Calculated properties

Compound	Space group	System	Method	Remark	Result
cubic Al	Fm-3m	complex of substitutional Si_Al with off-centre F_Al, separated by 3.27 Å, their lattice sites by 3.99 Å, 2 host atoms adjacent to both, 3 Al around F, 108-site supercell	RPBE on rescaled r²SCAN geometries	the same calculation in r2SCAN missed its lab check on indium's pairs in Cu and Ag; may include binding to the vacancy beside F	binding energy (positive if they attract) 0.003 eV
amorphous oxide of In and Ga in the atomic ratio 1:5	-	O atom (neighbours Ga at 1.86 Å (which has 4 O), Ga at 1.92 Å (5 O), In at 2.03 Å (5 O); 2.39 Å from the defect) at interstitial H (charge -1; as H on metal; nearest metals Ga at 1.6 Å, Ga at 2.1 Å, In at 2.9 Å, Ga at 3.0 Å and Ga at 3.0 Å)	HSE06 ΔSCF on r²SCAN geometries	not checked against measurements; a learned potential made the glass; usually not the lowest form at this charge; without the cell's charged background, about 0.2 eV higher per unit of positive charge	core-level O 1s binding-energy shift (relative to its element's mean in the defect-free film) -0.45 eV
amorphous InGaZnO_x (In/Ga/Zn molar ratio 1/3/6)	-	hydroxyl's H at interstitial H (charge +1)	r²SCAN	such values missed their lab check, which had only other elements; a learned potential made the glass; some sites aren't minima in HSE06; some sites include a lasting rearrangement of the glass	size of the quadrupole coupling C_Q of ²H (mean over 31 sites) 0.227 MHz; size of the quadrupole coupling C_Q of ²H (lowest of 31 sites) 0.138 MHz; size of the quadrupole coupling C_Q of ²H (highest of 31 sites) 0.306 MHz; scatter (1σ) of the size of the quadrupole coupling C_Q of ²H (over 31 sites) 0.051 MHz; size of the quadrupole coupling C_Q of ²H (mean over the 7 sites where its O is bonded to 1 Ga and 1 Zn) 0.231 MHz; size of the quadrupole coupling C_Q of ²H (mean over the 3 sites where its O is bonded to 1 Ga and 2 Zn) 0.250 MHz
cubic ordered Mg$_{0.125}$Zn$_{0.875}$Se	F-43m	F$_{\mathrm{i}}$, ordered compound, μ$_i$ set to the pure elements	r²SCAN with HSE06 band edges	a lower state may be missing; not checked against measurements	formation energy with Fermi level in mid gap -2.55 eV; most stable charge with Fermi level in mid gap -1 e
hydroxylated α-cristobalite SiO$_2$(101) (single silanols, 4.9 OH/nm²)	-	O atom (in a molecule with no bond to the surface; bonded to C; one of 6 alike) of intact adsorbed dicobalt hexacarbonyl tert-butylacetylene, surface concentration Γ = 0.61 nm⁻²	r²SCAN+rVV10	-	bond length O-C 1.14 Å; height above the adsorbate-free surface's top heavy atom 6.0 Å
4H-SiC(0001) with one Si–OH bond at every outermost Si atom	-	band of the bend of OH bonded to Si (mixed with the Si-O stretch of OH bonded to Si; motion of the slab's own bonds; 7 modes per cell) at the reacting site after the step O-H* + HfCl4 → O-HfCl3* + HCl, cell area 1.0 nm²	GGA-PBEsol	an idealized termination; the product may have lower forms	harmonic wavenumber (intensity-weighted mean) 984 cm-1
C-type Y$_2$O$_3$	-	V$_{\mathrm{O}}$–Al$_{\mathrm{Y}}$ complex, +1 charge state, spin-1/2, at the Y site with 6 O neighbors at an average distance of 2.28 Å, near-C1 symmetry	r²SCAN on HSE06 geometries	-	net spin on all the Al atoms 0.02 electrons; net spin on all the O atoms 0.31 electrons; net spin on all the Y atoms 0.67 electrons
trigonal Ta$_2$N	P-31m	vacancy-assisted vanadium migration, occupying the Ta lattice site, associated with a missing Ta atom	PBEsol on r²SCAN geometries	the same calculation in r2SCAN missed its lab check	activation energy of diffusion at a fixed vacancy concentration 3.39 eV
amorphous oxide of In and Zn in the atomic ratio 1:2	-	O atom (bonded to 3 In and 1 Zn; 2.82 Å from the defect) at interstitial H (charge +1; as a hydroxyl; nearest metals Zn at 2.3 Å, Zn at 2.4 Å, In at 2.5 Å, Zn at 2.5 Å and Zn at 2.6 Å)	r²SCAN	such values missed their lab check; a learned potential made the glass	quadrupole coupling C_Q of ¹⁷O -1.99 MHz; field-gradient asymmetry η 0.69
amorphous oxide of In and Ga in the atomic ratio 2:1	-	O atom (bonded to 3 In and 1 Ga; 3.52 Å from the defect) at interstitial H (charge -1; as a hydroxyl; nearest metals Ga at 2.5 Å, In at 2.7 Å, In at 2.8 Å, In at 3.0 Å and In at 3.1 Å)	r²SCAN	such values missed their lab check; a learned potential made the glass; it may ionize in a larger cell; metals trap two of the electrons, and in HSE06 such forms are almost never as stable as charge +1; includes a lasting rearrangement of the glass	quadrupole coupling C_Q of ¹⁷O -3.36 MHz; field-gradient asymmetry η 0.55
B1 PbSe	-	Ru$_{\mathrm{Pb}}$	r²SCAN+rVV10 with HSE06 band edges	this method missed its lab check on levels	zero phonon line (hole capture at charge 0) 0.50 eV; relaxation energy (hole capture at charge 0) 0.15 eV; emission width at 300 K (hole capture at charge 0) 0.21 eV
orthorhombic Si$_2$CN$_4$	Aea2	Ir$_{\mathrm{Si}}$	r²SCAN with HSE06 band edges	-	zero phonon line (electron capture at charge 0) 3.03 eV; relaxation energy (electron capture at charge 0) 0.75 eV; mean phonon energy (electron capture at charge 0) 95 meV; classical barrier to nonradiative capture (electron capture at charge 0) 1.74 eV; emission width at 300 K (electron capture at charge 0) 0.64 eV
aqueous conversion of [Ce(H3SiO4)(OH)(H2O)6]²⁺ (square antiprismatic, singlet, ligand bound by 1 O, protonated at O ×3) to [Ce(H3SiO4)(OH)(H2O)4]²⁺ (octahedral, singlet, ligand bound by 1 O, protonated at O ×3)	-	balanced by liquid water; ligand, in any protonation state: silicate	LC-ωPBE-D3(BJ)/SMD//B3LYP-D4 with no outer waters	not checked against measurements	standard Gibbs energy change at 25 °C -4.3 kJ/mol
reaction AlH(Cp)* → Al(Cp)* + H* on Al-terminated Ni2Al3(10-11)	-	-	rev-vdW-DF2	-	Al-H distance in the transition state (breaking bond) 2.69 Å; magnitude of the transition state's imaginary frequency (rigid slab) 43 cm-1; net Bader charge on the adsorbate in the transition state -0.74 e; zero-point correction to the forward barrier 0.04 eV
cubic BN (F-43m) with Sn at 1.56% of the B positions and a dopant density of 1.3 × 10²¹ /cm³	-	regularly spaced neutral dopants, constrained to the pristine r2SCAN cell, no SO coupling	HSE06 on r²SCAN geometries	this method missed its lab check	calculated change in the band gap on doping (between the host-like band edges) -0.144 eV
bare Cu(100)	-	Cl atom (in Cl4W; bonded to W, and to Cu of the surface; one of 4 alike) of the adsorbed product of the step WCl5 → WCl4* + Cl*, coverage 0.99 per nm²	RPBE ΔSCF on r²SCAN+rVV10 geometries	its lab check passed, but had no case like this; may be in another magnetic state; the product may have lower forms	core-level Cl 2p3/2 binding energy (from the Fermi level, calibrated to one measured line) 198.47 eV
interstitial H in amorphous Al-Sn-Zn oxide (Al:Sn:Zn = 1:2:4)	-	mean over sites	HISS	a learned potential made the glass; leaves out levels buried in the valence band, so may be too shallow	filled Kohn-Sham level of H relative to the conduction band minimum (charge -1) -3.10 eV
the reaction cyclo[CCCHCHCHCH]* → CCHCHCHCHC* on Mo/Si-terminated tetragonal MoSi2(110)	-	-	rev-vdW-DF2	not checked against measurements	reaction energy (each species adsorbed separately) -0.11 eV
cuprite (Cu$_2$O)	-	H$_{\mathrm{i}}$, net magnetization 1 μB (q = 0), 0 μB (q = -1), metastable geometry for q = -1	DD-r²SCAN	such values missed their lab check	vertical emission energy if radiative (electron capture at charge 0) 0.26 eV; vertical photoionization energy (electron release from charge -1) 0.56 eV; vertical emission energy if radiative (hole capture at charge -1) 1.59 eV; vertical photoionization energy (hole release from charge 0) 1.88 eV
film of Hf$_{0.5}$Zr$_{0.5}$O$_2$ on SiO$_2$-covered Si(001)	-	O atom (bonded to 1 Hf at 2.01 Å and 2 Zr at 2.18 to 2.20 Å; 2.7 Å from the defect's centre; 1.9 Å into the amorphous Hf0.5Zr0.5O2 from the SiO2/Hf0.5Zr0.5O2 interface nearest the channel's lower face) at an O vacancy (charge 0; 2.8 Å into the amorphous Hf0.5Zr0.5O2 from the SiO2/Hf0.5Zr0.5O2 interface nearest the channel's lower face) in a stack	HSE06 ΔSCF	atoms' shifts narrowly missed their lab check; one small model of the interface	core-level O 1s binding-energy shift (relative to the same atom without the defect) -0.07 eV
interstitial hydrogen near the interface between Al$_2$O$_3$ and Ge(001)	-	7.0 Å inside the Ge at interface 2, the lower (001) face against Al$_2$O$_3$, bonds to 2 Ge in the +1 charge state and to 1 Ge in the -1 charge state	r²SCAN	one site in one model; one charge is only metastable; the same calculation in HSE06 missed its lab check	transition level above valence band of Ge (+1/0) 0.31 eV; transition level above valence band of Ge (0/-1) -0.02 eV
amorphous In-Ga-Zn oxide (In:Ga:Zn = 5:1:6)	-	O atom (bonded to 4 In; 2.61 Å from the defect) at an O vacancy holding one H (charge -1; as H on metal; the missing O was bonded to 4 In; nearest metals In at 1.5 Å, In at 2.1 Å, In at 2.2 Å, In at 2.5 Å and Zn at 3.7 Å)	r²SCAN	not checked against measurements; a learned potential made the glass; it may ionize in a larger cell; metals trap two of the electrons, and in HSE06 such forms are almost never as stable as charge +1; without the cell's charged background, about 0.2 eV higher per unit of positive charge; with the core hole its sign may differ	initial-state O 1s binding-energy shift (relative to its element's mean in the defect-free film) 0.04 eV; initial-state O 1s binding-energy shift (relative to the same atom without the defect) -0.03 eV
bare Au(111) substrate	-	ordered monolayer of C6H6O (R-OH → RO* + ½ H2, R = phenyl), 3.43 molecules per square nanometre, with 1 in the computational cell	optB88-vdW on rev-vdW-DF2 geometries	this kind of calculation missed its lab check; such changes were mostly too negative; noisy by about 0.05 eV; without the herringbone reconstruction	change in work function on coating -0.47 eV
Si(100)-(2×1), with one H on each dimer atom	-	reaction Si-H* + Si(OEt)4 → Si-OEt* + SiH(OEt)3 (ligand's swap with surface hydrogen), 1.18 nm² cell	rev-vdW-DF2//r²SCAN+rVV10	not checked against measurements	adsorption energy before reaction (negative if bound) -0.61 eV; reaction energy (from the separated reactants to the separated products) 0.31 eV; reaction energy (from the separated reactants to the separated products, at the best site found) 0.24 eV; reaction energy (from the separated reactants to the adsorbed products, before desorption) -0.17 eV; desorption energy of the gaseous product 0.48 eV
cubic HfN	Fm-3m	one Br atom captured by the Hf monovacancy, Br adjacent to 6 N and 4 Hf	r²SCAN	not checked against measurements; the small cell strains the interstitial, raising its energy	binding energy of interstitial Br to the vacancy (positive if they attract, without zero-point energy) 5.04 eV; binding energy of interstitial Br to the vacancy (positive if they attract, with zero-point energy) 5.05 eV
RhCl(CO)2 adsorbed on Si-terminated MnP-type RhSi(011) (axes b < a < c) precovered with 7.6 CH3 per nm²	-	surface cell area 1.58 nm²	optB88-vdW//rev-vdW-DF2	the same calculation in rev-vdW-DF2 missed its lab check on clean surfaces; the surface itself rearranges; the layer rearranges into a higher form than its reference, and a lower one may exist; the search may have missed a lower arrangement of the layer	adsorption energy (negative if bound) -1.85 eV
W in place of one Si atom in the top plane of the Si/Ti-terminated TiSi(210) surface	-	axes b < c < a	rev-vdW-DF2	-	height of W above the clean surface's top atoms 0.26 Å; displacement of W from the lattice site 0.26 Å; distance from W to the nearest Ti 2.48 Å; distance from W to the nearest Si 2.52 Å; Bader charge of W -1.01 e; largest displacement of a host atom 0.19 Å
oxygen vacancy near the Si$_4$O$_5$N$_2$/Si(001) interface	-	in the amorphous Si$_4$O$_5$N$_2$, 0.6 Å away from interface 1	HISS	one site in one model; one charge is only metastable; the same calculation in HSE06 missed its lab check	transition level above valence band of Si (+2/0) -0.14 eV; transition level above valence band of Si (+1/0) -0.35 eV; transition level above valence band of Si (0/-1) 1.78 eV; transition level above valence band of Si (-1/-2) 2.35 eV
an α-In2Se3-type monolayer of AlInSe2Te (Se-Al-Te-In-Se from the bottom)	-	relaxed from a polar start, fourfold metal below and sixfold above	r²SCAN	not checked against measurements; another form is lower than the polar one	calculated band gap 0.34 eV
Si vacancy near the interface of coherently strained Ge on Si(001)	-	2.1 Å deep on the Si side of interface 1, 4 Si bonds at the site	HISS	one site in one model; one charge is only metastable; the defect moves or rebonds away from this site; a nearby site is lower; a lower state of another sort isn't counted; the same calculation in HSE06 missed its lab check	transition level above valence band of Ge (0/-1) -0.71 eV
amorphous InGaZnO_x (In/Ga/Zn molar ratio 3/1/1)	-	In atom (with a share of the trapped electrons; neighbours O at 2.10, 2.12 and 2.21 Å; nearest metal Ga at 2.85 Å; 1.4 Å from the defect) at an O vacancy (charge 0; the missing O was bonded to 1 In and 2 Ga; nearest metals In at 1.4 Å, Ga at 1.8 Å, Ga at 2.3 Å, In at 3.5 Å and In at 3.5 Å)	r²SCAN	such values missed their lab check, which had only other elements; a learned potential made the glass; it may ionize in a larger cell	quadrupole coupling C_Q of ¹¹⁵In -187 MHz; field-gradient asymmetry η 0.84
reaction RuCp2* → Ru(Cp)* + (Cp)* on Ru(0001)	-	-	r²SCAN+rVV10//rev-vdW-DF2	the same calculation in rev-vdW-DF2 missed its lab check; the saddle is mainly another motion than the bond's breaking	energy of the transition state relative to the gas-phase reactant -0.18 eV